DFT results

Within HSE06 on r²SCAN geometries, a Ga atom (bonded to 4 O; 3.31 Å from the defect) at an O vacancy (charge +2; the missing O was bonded to 3 Ga; nearest metals Ga at 2.3 Å, Ga at 2.3 Å, Ga at 2.5 Å, Ga at 3.1 Å and Ga at 3.1 Å) in amorphous form of Ga$_2$O$_3$ (remark: such values missed their lab check; a learned potential made the glass) is found to have a C_Q(⁷¹Ga) of 30.3 MHz.
The ligand transfer F* + AlCl(CH3)2 → CH3* + AlFCl(CH3), which hands CH3 to a top Sr atom (originally bonded to 7 F) on (111)-oriented SrF$_2$ surface (1.29 nm² surface cell) was studied in rev-vdW-DF2//r²SCAN+rVV10 (remark: not checked against measurements), where its pre-reaction adsorption energy, negative for a bound state equals -1.69 eV, its energy of the separated products relative to the separated reactants equals 1.22 eV, its ΔE$_{rxn}$ (separated reactants → adsorbed products, before desorption) equals -0.63 eV and its desorption energy of the product molecule equals 1.85 eV.
Within r²SCAN+rVV10, the band of the antisymmetric C-H stretch of CH3 bonded to N (the higher in wavenumber of 2 such; 6 modes per cell) at the reacting site after the step Hf-O-H* + Zr(NMe2)4 → Hf-O-Zr(NMe2)3* + HNMe2 (earlier: HfCl4 binds at O-H and loses Cl as HCl, then H2O replaces the grafted group's Cl with OH, releasing HCl (three times)) on (101) surface of α-cristobalite SiO$_2$ with 4.9 Q³ silanols/nm² (cell area 1.6 nm²) (remark: the product may have lower forms) is found to have an avg. bond length (stretching bonds) of 1.095 Å and an interatomic force constant along the bond axis, from the Cartesian Hessian of 29.1 eV/Å².
Within RPBE, N diffusion along the coincidence interface of Rh(111) with N-terminated TiN(111) (16:13 coincidence cell, rotation angle 13.9°, TiN strained by -0.4% and -0.4%) (remark: the same calculation in r2SCAN missed its lab check; an idealized interface) is found to have a sum of migration energy along [$\bar{1}$01] and any defect formation energy of 1.28 eV, a sum of migration energy along [1$\bar{2}$1] and any defect formation energy of 1.28 eV, a minimum activation energy over directions, referenced to bulk diffusion of 0.15 eV and a minimum Q$_{gb}$ plus segregation energy, relative to lattice diffusion of -0.38 eV.
a capacitor at V = 0 (film: wurtzite Al$_{0.67}$Sc$_{0.33}$N (0001), both electrodes: TiN (111) with Ti termination) (8 cation planes thick, ordered alloy with zigzag chains of the rarer cation, rock-salt TiN strained to fit the film, single domain, with Y in place of all the outermost cations at its top interface, polarized toward the top interface) was studied in r²SCAN+rVV10 (remark: not checked against measurements; the electrode is strained by up to 5.6%; an interface reacted), where its out-of-plane polarization change ΔP$_z$ from the layered hexagonal phase to the film-center structure at zero field equals 109.3 μC/cm2, its dielectric displacement at the film centre equals 110.2 μC/cm2 and its out-of-plane strain at the film centre with respect to bulk constrained to the same in-plane lattice equals 0.5 %.
In segregated at the Σ7 (321)[$\bar{1}$11] symmetric tilt grain boundary in fcc Cu (one segregated atom for every 0.96 nm² of boundary) was studied in r2SCAN (remark: not checked against measurements), where its E$_{seg}$^FS (substitutional site in bulk Cu → most stable site on either fracture surface, negative = bound) equals -1.33 eV.
Within PBEsol on HSE06 geometries, W on In's site in InGaZnO4 in P2/m (Ga and Zn ordered in rows, charge +1, spin 1, on the In site with 6 O at a mean 2.19 Å, about C2h symmetry, nucleus: Ga with 5 O at 1.86 to 2.16 Å, 3.61 Å from the atom with the most spin, mean of 2 alike) (remark: sensitive to the k-mesh; rough, as it's sensitive to the k-mesh; the isotropic part lacks core polarization) is found to have an A$_{iso}$(⁶⁹Ga) of 7.87 MHz and an axial hyperfine coupling constant b of ⁶⁹Ga (with A∥ = a + 2b) of 0.60 MHz.
An O atom (bonded to 1 In and 2 Ga; 3.04 Å from the defect) at an O vacancy holding one H (charge +1; as H on metal; the missing O was bonded to 2 In and 1 Ga; nearest metals Ga at 1.9 Å, In at 2.7 Å, Ga at 3.0 Å, Ga at 3.2 Å and In at 3.2 Å) in amorphous In-Ga oxide (In:Ga = 1:2) was studied in HSE06 on r²SCAN geometries (remark: such values missed their lab check; a learned potential made the glass), where its oxygen-17 quadrupolar coupling C_Q equals 5.98 MHz.